Computed values

Q: What does DFT-HSE06 give for ZrMo2SiC4 in P3m1 (+0.5% biaxial strain in the (10-10) plane)?
A: The electronic density of states near the Fermi level (within about 0.2 eV) is 0.242 states/eV per atom, the E_strain is 0.569 meV atom⁻¹ and the average in-plane stress (σxx + σyy)/2 (tensile > 0) is 1.478 GPa.

Q: What does DFT-r2SCAN give for VSi4C5 in P3m1, no. 156?
A: The electronic density of states near the Fermi level (within about 0.2 eV) is 0.116 states/eV per atom, the spin polarization P close to the Fermi level is 63.80 % and the largest atomic spin magnetic moment is 0.768 μ_B.

Task: estimate the rev-vdW-DF2 result for CuBiOTe in P4/nmm (+1.5% uniaxial strain along [100], other dimensions held).
Answer: electronic density of states near the Fermi level (within about 0.2 eV) 0.119 states/eV per atom

Q: What does LAK give for V6CO2 in P-31m, no. 162?
A: The electronic density of states near the Fermi level (within about 0.2 eV) is 0.743 states/eV per atom.

Q: What does PBEsol+SOC give for Sc3Pd2Cu in P4/mmm, no. 123 (remark: doubtful: the average over energy may be far from the value at the Fermi level itself, and can even change the other way)?
A: The electronic density of states near the Fermi level (within about 0.2 eV) is 0.756 states/eV per atom.

Q: What does DFT-r2SCAN give for CaRhAlSi2 in I-4m2, no. 119?
A: The electronic density of states near the Fermi level (within about 0.2 eV) is 0.282 states/eV per atom.

Task: estimate the rSCAN result for HfTiMoNi in P4mm.
Answer: electronic density of states near the Fermi level (within about 0.2 eV) 0.827 states/eV per atom and mean Fermi speed 3.523 10⁵ m/s

Task: estimate the OFR2 result for YPt2Ge2 in I4/mmm, no. 139.
Answer: electronic density of states near the Fermi level (within about 0.2 eV) 0.515 states/eV per atom

Task: estimate the DFT-PBEsol result for Ti5V3 in P4/mmm.
Answer: electronic density of states near the Fermi level (within about 0.2 eV) 1.976 states/eV per atom, Voigt–Reuss–Hill shear modulus 30.85 GPa, Young's modulus (Voigt–Reuss–Hill average) 85.94 GPa, elastic stiffness coefficient c11 172.9 GPa, elastic stiffness coefficient c12 121.2 GPa and elastic stiffness coefficient c13 114.2 GPa

Task: estimate the SCAN+rVV10 result for ZrTe2 in R-3m, no. 166 (at 1.5 GPa).
Answer: electronic density of states near the Fermi level (within about 0.2 eV) 0.261 states/eV per atom and mean Fermi speed 5.156 10⁵ m/s

Q: What does DFT-PBEsol give for Ta2Ti2Ir3Rh in Fmmm (on the lattice of Ta2Mn2Ir3Rh) (remark: doubtful: it relaxed to a cell whose proportions differ from the given one's by over 8%)?
A: The electronic density of states near the Fermi level (within about 0.2 eV) is 0.877 states/eV per atom.

Q: What does DFT (LDA) give for Ba2Au2Zn in Immm, no. 71 (on the lattice of Ba2Rh2Zn)?
A: The electronic density of states near the Fermi level (within about 0.2 eV) is 0.537 states/eV per atom.

Task: estimate the MS0 result for Au3GaAlSb5 in R3m, no. 160 (on the lattice of In3GaAlSb5).
Answer: electronic density of states near the Fermi level (within about 0.2 eV) 0.588 states/eV per atom

Q: What does DFT-r2SCAN give for NiTiAl2 in P3m1, no. 156?
A: The electronic density of states near the Fermi level (within about 0.2 eV) is 0.656 states/eV per atom, the mean Fermi speed is 2.489 10⁵ m/s, the ħω_p (directional average) is 2.514 eV, the in-plane Drude plasma frequency is 2.345 eV, the Drude plasma energy ħω_p along the c axis is 2.821 eV and the mean ρ0 × λ over crystal directions is 20.56 10⁻¹⁶ Ω m².

Task: estimate the DFT-PBEsol result for Nb5Ni in P4/mmm, no. 123.
Answer: electronic density of states near the Fermi level (within about 0.2 eV) 1.181 states/eV per atom, Voigt–Reuss–Hill shear modulus 35.09 GPa, Young's modulus (Voigt–Reuss–Hill average) 99.16 GPa, elastic stiffness coefficient c11 250.0 GPa, elastic stiffness coefficient c12 185.5 GPa and elastic stiffness coefficient c13 141.1 GPa

Task: estimate the HSE03 result for PdNiAuIn in Pmmm, no. 47 (-3% biaxial strain in the (001) plane).
Answer: electronic density of states near the Fermi level (within about 0.2 eV) 0.204 states/eV per atom, E_strain 20.37 meV atom⁻¹ and average in-plane stress (σxx + σyy)/2 (tensile > 0) -7.627 GPa

Task: estimate the optB88-vdW result for TiTaIr2 in Pm, no. 6.
Answer: electronic density of states near the Fermi level (within about 0.2 eV) 0.739 states/eV per atom and mean Fermi speed 3.439 10⁵ m/s

Q: What does optPBE-vdW give for MgScPtRh in F-43m (remark: doubtful)?
A: The electronic density of states near the Fermi level (within about 0.2 eV) is 0.477 states/eV per atom.

Q: What does optB88-vdW give for BaPdPbSi2 in I4mm, no. 107?
A: The electronic density of states near the Fermi level (within about 0.2 eV) is 0.387 states/eV per atom.

Task: estimate the DFT-HSE06 result for WTaRu6 in P-6m2.
Answer: electronic density of states near the Fermi level (within about 0.2 eV) 0.923 states/eV per atom

Q: What does r²SCAN+SOC give for InGa3Sb2As2 in R3m, no. 160?
A: The electronic density of states near the Fermi level (within about 0.2 eV) is 0.017 states/eV per atom.

Task: estimate the r²SCAN-L result for GaAuBi2 in R3m, no. 160.
Answer: electronic density of states near the Fermi level (within about 0.2 eV) 0.541 states/eV per atom and mean Fermi speed 5.607 10⁵ m/s

Q: What does OFR2 give for BaAgSn in P-6m2, no. 187 (remark: doubtful)?
A: The electronic density of states near the Fermi level (within about 0.2 eV) is 0.447 states/eV per atom.

Task: estimate the rSCAN result for HfNiRhIn in F-43m, no. 216.
Answer: electronic density of states near the Fermi level (within about 0.2 eV) 0.633 states/eV per atom and mean Fermi speed 4.434 10⁵ m/s